First-principles data

Experiment gives Fe2O3 (R-3c) a work function of 5.4 eV (average for clean surface). Within DFT-PBEsol, Rh2O3(II)-type Fe2O3 (1 0 0) (slab thickness = 3.4 Å) (remark: doubtful) is found to have an electron work function of 5.16 eV.
Within DFT-HSE06, the (110) surface of MnIrCoAl (space group F-43m) (8.3 Å film) (remark: doubtful) is found to have an electron work function of 4.55 eV.
Within rev-vdW-DF2, a sheet of NaOsOCl4 (space group C2/m) (2 layers) is found to have an electron work function of 7.03 eV.
A nanosheet of Ti2PS2 (space group R-3m) (3-layer) was studied in HISS (remark: doubtful), where its electron work function equals 5.71 eV.
CaScSe2 (1 1 0) (space group P4/mmm) (slab thickness = 14.0 Å) was studied in DFT-r2SCAN, where its electron work function equals 2.46 eV.
Ta5Pt (1 0 0) (space group Cmmm) (slab thickness = 10.0 Å) was studied in r2SCAN+SOC, where its electron work function equals 3.94 eV.
Sc2Ir3Ga (10-10) (space group P-3m1) (slab thickness = 7.6 Å) was studied in DFT-r2SCAN, where its electron work function equals 4.02 eV.
Ta2PtPd4 (1 0 0) (space group C2/m) (slab thickness = 13.3 Å) was studied in r2SCAN+rVV10+SOC, where its electron work function equals 4.55 eV.
Within DFT-r2SCAN, MgRh4Ge6 (0 0 1) (space group I-42m) (slab thickness = 13.6 Å) is found to have an electron work function of 5.08 eV.
Within rev-vdW-DF2, AuSn3Sb (0 1 0) (space group P21/c) (slab thickness = 8.9 Å) is found to have an electron work function of 4.24 eV.
Within DFT-PBEsol, Ta8Ni (1 1 0) (space group I4/mmm) (slab thickness = 6.7 Å) is found to have an electron work function of 4.88 eV.
Within DFT-PBEsol, double perovskite Sr2CuWO6 (1 0 0) (slab thickness = 8.0 Å) is found to have an electron work function of 5.35 eV.
Within DFT-PBEsol, RuRhAl2 (1 1 0) (space group Fm-3m) (slab thickness = 10.5 Å) is found to have an electron work function of 4.81 eV.
BaAuNiSn2 (1 0 0) (space group P4/nmm) (slab thickness = 9.4 Å) was studied in DFT-PBEsol, where its electron work function equals 3.72 eV.
The (100) surface of SrAuIn (space group Pnma) (3.8 Å film) was studied in HSE12s, where its electron work function equals 3.34 eV.
Ti6MoCo5 (0 0 1) (space group Immm) (slab thickness = 12.6 Å) was studied in DFT-r2SCAN (remark: doubtful), where its electron work function equals 4.28 eV.
Within HSEsol+SOC, CaLaPdAu (1 1 0) (space group F-43m) (slab thickness = 10.2 Å) is found to have an electron work function of 2.75 eV.
Within DFT-r2SCAN, MnCoGa (1 1 0) (space group I4mm) (slab thickness = 8.3 Å) is found to have an electron work function of 4.62 eV.
Within DFT-r2SCAN, a thin (010)-oriented layer of AgAuCuSn (thickness t ≈ 9 Å (ordered-cell indices), In substitution at the outermost Ag sites) is found to have an electron work function of 4.16 eV.
Within DFT-r2SCAN, Ta3MoGa2C2 (11-20) (space group P3m1) (slab thickness = 7.7 Å) is found to have an electron work function of 3.99 eV.
NbAu4Ag (1 1 0) (space group P4/mmm) (slab thickness = 8.1 Å) was studied in r2SCAN+SOC, where its electron work function equals 4.69 eV.
Within HISS, the (10-10) surface of MgY2Rh3 (space group P-3m1) (4.0 Å film) is found to have an electron work function of 3.04 eV.
A thin (100)-oriented layer of BaGa3Al (≈11 Å thick, Al → Sn substitution at the outermost Al sites) was studied in HISS, where its electron work function equals 3.76 eV.
HfTa2Al2 (1 0 1) (space group P4/mbm) (slab thickness = 10.8 Å) was studied in HISS, where its electron work function equals 3.89 eV.
ScZr2Zn3 (1 0 1) (space group P4/mmm) (slab thickness = 12.4 Å) was studied in vdW-DF, where its electron work function equals 2.77 eV.
Ta5NbMo6 (0 0 1) (space group Immm) (slab thickness = 20.3 Å) was studied in r2SCAN+SOC, where its electron work function equals 4.67 eV.
Zr2GaN (11-20) (space group R3m) (slab thickness = 4.8 Å) was studied in r2SCAN+SOC, where its electron work function equals 3.35 eV.
Within DFT-PBEsol, the (11-20) surface of Sc2PBi (space group R3m) (5.6 Å film) (remark: doubtful: this method may have relaxed the cell to another structure than the given one) is found to have an electron work function of 3.19 eV.
LaPdSb2 (1 0 0) (space group P4/nmm) (slab thickness = 6.7 Å) was studied in DFT-HSE06, where its electron work function equals 3.97 eV.
Within DFT-HSE06, Heusler YAg2In (1 1 0) (slab thickness = 9.7 Å) is found to have an electron work function of 3.84 eV.
Within DFT-HSE06, Ag3ZnAl6 (10-10) (space group P-3m1) (slab thickness = 5.1 Å) is found to have an electron work function of 4.36 eV.
Within HSE12, Fe2Co3Pt5 (1 1 0) (space group P4/mmm) (slab thickness = 7.6 Å) (remark: doubtful: the cells may be in different spin or electronic states, so their differences needn't come from the stated change) is found to have an electron work function of 4.69 eV.